Calculated properties

r²SCAN+rVV10//rev-vdW-DF2 predicts that CH2CHCC(ads) → CHCHCC(ads) + H(ads) on RhAl(110) with mixed Al/Rh termination (remark: not checked against measurements) has a ΔE of reaction with adsorbates at infinite separation of -0.17 eV.

r²SCAN+rVV10 predicts that adsorbed BF3 on the hydroxylated (-111) surface of monoclinic HfO2, with 2.3 terminal and 2.3 bridging OH groups per nm² (intact molecule, surface coverage 0.76 nm^-2) has a Q_Bader(adsorbate), net of -0.02 e and a vacuum level shift upon adsorption of 0.45 eV.

a collision-limit estimate on r²SCAN-D4//PBE0-D3(BJ) gives the gas-phase reaction TaCl4(OSiMe3) → TaCl4 + OSiMe3 (remark: not checked against measurements) an upper bound on log10(k∞/s⁻¹) at 200 °C of -30.8, an upper bound on log10(k∞/s⁻¹) at 300 °C of -22.0 and an upper bound on log10(k∞/s⁻¹) at 400 °C of -15.8.

PBEsol on r²SCAN+rVV10 geometries predicts that a free-standing (111) film of 2 cation layers cut from polar orthorhombic (Pca21) ZrO2 (polar axis c, with 1 × (OH⁻ added on the positive face and H⁺ added on the negative face) per 46 Å² cell) (remark: not checked against measurements) has a surface energy σ (mean of both faces, relative to the crystal and free H2O at 0 K) of 0.9 J/m2, an energy above the monoclinic bulk (space group P21/c), with H2O referenced to the free molecule at 0 K of 717.9 meV per cation, a polymorph energy of the bulk from which the slab was cut, measured from the monoclinic (P21/c) bulk of 52.3 meV per cation and a reaction energy ΔE per +/− charge pair deposited on the surfaces of the adsorbate-free slab, with H2O as reactant (negative if downhill) of -1.362 eV.

r²SCAN with semicore states predicts that an O atom (bonded to 1 In, 1 Ga and 2 Zn at 1.90 to 2.14 Å) in amorphous In-Ga-Zn oxide (In:Ga:Zn = 4:2:3) (defect-free, quenched sample 3) (remark: such values missed their lab check; a learned potential made the glass) has a ¹⁷O NMR quadrupolar coupling parameter C_Q of 1.45 MHz.

TASK on r²SCAN geometries gives Sn-doped β-Ga2O3 (C2/m, 4.17% of Ga sites substituted, 1.6×10²¹ cm⁻³) (ordered array of neutral impurities, 6 nearest-neighbor O, pure host's r2SCAN lattice, local symmetry Cs, spin-orbit coupling neglected) (remark: the same calculation in HSE06 missed its lab check) an optical m* for n-type carriers of 0.499 m_e and an intraband plasma frequency of 2.09 eV.

r²SCAN gives Se on O's site in α-quartz SiO2 (space group P3221) (in its lowest form at each charge) (remark: the supercell may bias an open shell's anisotropy; not checked against measurements) a lowest eigenvalue of the elastic dipole tensor in charge state +1, with the Fermi level at the VBM (positive for lattice expansion) of 1.3 eV, a second-largest principal value of the elastic dipole tensor Pij at q = +1 with the Fermi level at the valence band edge (positive sign for expansion) of 3.1 eV and a highest principal component of the elastic dipole tensor, P_max (charge state +1, Fermi level at the valence band maximum, positive for expansion of the host) of 10.1 eV.

r²SCAN gives an In atom (bonded to 6 O; 2.53 Å from the defect) at interstitial H (charge -1; as a hydroxyl; nearest metals Ga at 2.4 Å, In at 2.5 Å, Ga at 2.8 Å, Ga at 2.9 Å and In at 3.0 Å) in amorphous In-Ga-Zn oxide (In:Ga:Zn = 1:2:1) (remark: such values missed their lab check, which had only other elements; a learned potential made the glass; it may ionize in a larger cell; metals trap two of the electrons, and in HSE06 such forms are almost never as stable as charge +1; includes a lasting rearrangement of the glass) a ¹¹⁵In quadrupolar coupling constant C_Q of -137 MHz and a quadrupolar asymmetry parameter ηQ of 0.67.

optB88-vdW//rev-vdW-DF2 gives *MoO(NH3) → *Mo(NH2)(OH) on β-Mo2N(001) (Mo/N termination) (remark: the same calculation in rev-vdW-DF2 missed its lab check) an activation barrier relative to the adsorbed reactant of 1.27 eV.

RPBE gives an ordered alloy formed by replacing 1 out of every 4 In atoms with Ga in InP (space group F-43m) (In3GaP4 (P-43m), uncharged cell, pure shear stress on (111) along [11-2], other stresses zero) a τ_true(γ = 42%) of 4.71 GPa and a τ_true(γ = 45.5%) of 4.51 GPa.

PBEsol (partly with r²SCAN force constants) + T-matrix and Boltzmann transport predicts that the As_Ga defect in GaP (neutral defects at 1e20 cm⁻³) (remark: the same calculation in r2SCAN missed its lab check; from a small supercell, whose images affect the defect strongly; the force constants are rough) has a mean phonon scattering rate at 0.5 THz due solely to defect-induced IFC changes of 0.22 ns⁻¹, a mean phonon scattering rate at 1 THz due solely to defect-induced IFC changes of 5.1 ns⁻¹, a mean phonon scattering rate at 1.5 THz due solely to defect-induced IFC changes of 67 ns⁻¹, a mean phonon scattering rate at 2 THz due solely to defect-induced IFC changes of 240 ns⁻¹ and a mean phonon scattering rate at 3 THz due solely to defect-induced IFC changes of 49 ns⁻¹.

r²SCAN+rVV10 gives a full inhibitor layer of pyridine (bound by pyridine → pyridine*) on OH-terminated wz-CoO(0001), 5.7 bridge-bonded OH per nm², a model for cobalt's native oxide (supercell area 1.40 nm², surface density 2.8 molecules per nm²) (remark: this method missed its lab check on layers' densities and losses; the layer with a gap isn't in its best packing; this layer may not form) a ΔE for re-adding the most weakly bound molecule to the layer of -1.78 eV.

optB88-vdW//rev-vdW-DF2 gives Al(C2H5)3 adsorbed on O-precovered (15.8 nm⁻²) Al-terminated RuAl(100) (in-plane cell area 1.07 nm²) (remark: the same calculation in rev-vdW-DF2 missed its lab check on clean surfaces; the surface itself rearranges; an adsorbed state may be short-lived; it may split as it lands; may include a further rebuilding of the surface) an adsorption energy, with more negative values meaning stronger binding of -2.25 eV and a change in adsorbate binding energy from the clean surface (positive = weakened, negative = strengthened) of -0.56 eV.

ωB97M-V/SMD//B3LYP-D4 gives the aqueous cleavage of the Si-O bond of Si(CH3)2-O in the ring Si(CH3)2O(SiH2O)2 (a cluster model of a low-k organosilicate) by water (in neat water with 3 additional explicit waters, direct route without adduct formation) (remark: this method missed its lab check) a gas-phase electronic contribution to the activation free energy at 25 °C of 149.9 kJ mol⁻¹, a solvation contribution to the Gibbs free energy of activation (implicit solvent, 25 °C) of -63.7 kJ mol⁻¹, a zero-point correction to the Gibbs free energy barrier at 25 °C of 0.0 kJ mol⁻¹, a thermal enthalpy contribution to the Gibbs free energy of activation at 25 °C of -0.7 kJ mol⁻¹ and a contribution of the entropy of activation to ΔG‡ at 25 °C (−TΔS‡) of 46.0 kJ mol⁻¹.

ωB97M-V//ωB97X-D3(BJ) predicts that the gas-phase ligand exchange RhCp(CO)2 + AlH3 → RhH(CO)2 + AlH2Cp (remark: not checked against measurements) has a ΔHr(T = 298 K) of 88.0 kJ mol⁻¹, a ΔG_rxn (100 °C, 1 bar) of 71.4 kJ mol⁻¹, a ΔG_rxn (200 °C, 1 bar) of 66.8 kJ mol⁻¹, a ΔG_rxn (300 °C, 1 bar) of 62.2 kJ mol⁻¹ and a ΔG_rxn (400 °C, 1 bar) of 57.6 kJ mol⁻¹.

ωB97M-V//r²SCAN+rVV10 gives acetylacetone (enol) adsorbed on Si(100)-(2×1), with one H on each dimer atom (intact molecule, surface coverage 0.85 nm^-2) (remark: not checked against measurements; at best metastable, as a reacted form is lower in r2SCAN+rVV10) an Ead (negative values indicate attraction to the surface) of -0.55 eV.

ωB97M-V//ωB97X-D3(BJ) predicts that the gas-phase dissociation Hf(OMe)4(NCMe) → Hf(OMe)3(NCMe) + OCH3 (NCMe: acetonitrile) (remark: not checked against measurements) has a BDE(0 K) of 4.30 eV.

transition-state theory with Eckart tunneling on PBE0-D3(BJ)//ωB97X-D3(BJ) gives the gas-phase reaction MoO2Br2 + cyclo[OSiH2OSiH2OSiH2] → MoO2(OSiH2OSiH2OSiH2Br)Br (second reactant: a molecular model of a siloxane ring of three Si; surface modeled: silica) (remark: not checked against measurements) a log10 of the high-pressure-limit rate constant (cm³ molecule⁻¹ s⁻¹) at 100 °C of -27.1, a log10 of the high-pressure-limit rate constant (cm³ molecule⁻¹ s⁻¹) at 200 °C of -24.6, a log10 of the high-pressure-limit rate constant (cm³ molecule⁻¹ s⁻¹) at 300 °C of -22.9 and a log10 of the high-pressure-limit rate constant (cm³ molecule⁻¹ s⁻¹) at 400 °C of -21.7.

PBEsol predicts that the band of the up-and-down vibration of H bonded to three Ru (one mode per cell) at the reacting site after the step NH3 → NH2* + H* (NH3 dissociates at a bond to H) on bare (0001)-oriented Ru (in-plane cell area of 1.0 nm²) (remark: not checked against measurements; the product may have lower forms) has an IIR per cell (E ⊥ surface) of 0.1 km/mol.

rev-vdW-DF2 on r²SCAN+rVV10 geometries predicts that the reaction Al-O + H2O → Al-OH + H-O of one molecule with one Al-O bond in non-crystalline Al2SiO5 (for one 1.87 Å Al–O linkage taken as typical, its attacked Al having 5 bonds to O and its outgoing O bridging 4 Al at 84°, 123° and 138° to the linkage) (remark: barely checked against measurements; a learned potential made the glass; other bonds change too; probably about 0.2 eV too low, to judge by coupled cluster on molecules; the search is unsure in glasses with a metal; the highest of 2 saddles; includes the molecule's move from another atom, where it may react more easily) has an E_act with respect to the molecule's most favorable state next to the bond of 2.09 eV.

B2GP-PLYP-D3(BJ)//ωB97X-D3(BJ) gives the gas-phase ion-pair formation e⁻ + CH2F2 → CH2F⁺ + F⁻ + e⁻ (remark: not checked against measurements) a thermochemical threshold at 0 K of 10.66 eV.

HSE06 on r²SCAN geometries predicts that an O atom (bonded to 1 In, 1 Ga and 1 Zn; 3.54 Å from the defect) at an O vacancy holding one H (charge +1; as H on metal; the missing O was bonded to 2 In and 1 Ga; nearest metals Ga at 1.8 Å, In at 2.2 Å, In at 3.0 Å, Ga at 3.7 Å and Ga at 3.7 Å) in amorphous InGaZnO4 (a-InGaZnO4) (remark: such values missed their lab check; a learned potential made the glass) has a ¹⁷O NMR quadrupolar coupling parameter C_Q of 6.00 MHz.

HISS gives the Au_Ge defect in Ge (total spin moment of 0 μB in the +1 charge state and 1 μB in the 0 charge state) (remark: the spin is unsure; this method missed its lab check) a (+/0) level relative to the valence band maximum of 0.13 eV and a (+/0) level's depth below the conduction band minimum of 0.94 eV. In the lab, Ge (Fd-3m) shows a defect level above the valence band of 0.05 eV (for Au, donor level) and a defect level below the conduction band of 0.7 eV (for Au, donor).

ωB97X-D3(BJ) gives gaseous SnH2(NMe3)⁺ (doublet, cation of: dihydrido(trimethylamine)tin) a Sn–H distance (center to ligand) of 1.709 angstrom, a Sn–N interatomic distance of 2.212 angstrom, a θ_H-Sn-H of 117 degrees and a H–Sn–N angle of 99 degrees.

LAK on r²SCAN geometries predicts that a Ga atom (bonded to 4 O; 3.98 Å from the defect) at an O vacancy (charge 0; the missing O was bonded to 1 Ga and 3 Zn; nearest metals Zn at 2.1 Å, Zn at 2.1 Å, Zn at 2.5 Å, Ga at 2.6 Å and Ga at 3.1 Å) in non-crystalline In–Ga–Zn oxide with [In]:[Ga]:[Zn] = 1:3:6 (remark: such values missed their lab check; a learned potential made the glass) has a quadrupole interaction constant C_Q of the ⁷¹Ga nucleus of -14.8 MHz.

r²SCAN-D4//ωB97X-D3(BJ) predicts that the gas-phase dissociative ionization e⁻ + AsH2(SiMe3) → AsH(SiMe3) + H⁺ + 2 e⁻ (remark: not checked against measurements) has a thermochemical threshold at 0 K of 16.66 eV.

r²SCAN-D4/SMD//B3LYP-D4 gives HF attack on the germanium model cluster Ge(GeH3)2(OH)-GeH3 with Ge–Ge bond rupture in aqueous solution (with 3 extra water molecules treated explicitly, 1 mol L⁻¹ etchant, direct pathway involving no adduct) (remark: this method missed its lab check; in ωB97M-V/SMD it lies below a neighboring minimum, so is no barrier from that side) a relative Gibbs energy of TS2 (hydrogen transfer, 25 °C, separated reactants as zero) of 114.7 kJ mol⁻¹.

HSE06 gives the Fe_Al defect in monoclinic YAl3N4 (space group Cm) (ordered-alloy cell, site 2a, N coordination number 4, mean interatomic distance to these N atoms 1.96 Å) a Fe–N nearest-neighbour bond length for charge +2 of 1.92 angstrom, a Fe off-site displacement, q = +2 of 0.15 angstrom, a Fe–N nearest-neighbour bond length for charge +1 of 1.88 angstrom, a Fe off-site displacement, q = +1 of 0.02 angstrom, a Fe–N nearest-neighbour bond length for charge 0 of 1.98 angstrom and a Fe off-site displacement, q = 0 of 0.02 angstrom.

PW6B95-D3(BJ)//ωB97X-D3(BJ) gives the reactant complex of the gas-phase oxidative addition Co(CO)3 + N2H4 → Co(NH2)2(CO)3 (doublet) (remark: not checked against measurements) a ΔH_298 with respect to the isolated reactants of -63.2 kJ mol⁻¹.

PBEsol gives O_i in an a-Al2O3 stack with TiN(001) electrodes on both sides (2.0 angstrom from the electrode's outer atomic plane at interface no. 2, 8.6×10¹³ per square centimetre) (remark: one site in one model; includes a wider rearrangement of the stack; not checked against measurements) a defect formation energy for electrons exchanged with the electrode Fermi level, with respect to O2 molecules of -3.73 eV.

harmonic transition-state theory on rev-vdW-DF2 gives the reaction CH3C(C)CH3* → CH3C(C)CH2* + H* on Si-terminated Mo5Si3(110) (remark: this method missed its lab check on barriers) a log10(kf/s⁻¹) at 200 °C of 3.9, a log10(kf/s⁻¹) at 300 °C of 5.5, a log10(kf/s⁻¹) at 400 °C of 6.7 and a lg(k_rev/s⁻¹) at 300 °C, site-normalised, unit coverages of 4.4.

PBEsol on HSE06 geometries gives the (V_Ge–V_Si) defect complex in zinc blende SiGe (an ordered alloy, charge -3, spin 1/2, about C1 symmetry, nucleus: Si with 4 Ge at 2.41 to 2.45 Å, 5.69 Å from the atom with the most spin) (remark: sensitive to the k-mesh; the isotropic part lacks core polarization) a ²⁹Si isotropic hyperfine coupling constant of -23.7 MHz and an axial component b of the ²⁹Si hyperfine tensor (A∥ = a + 2b) of -3.79 MHz.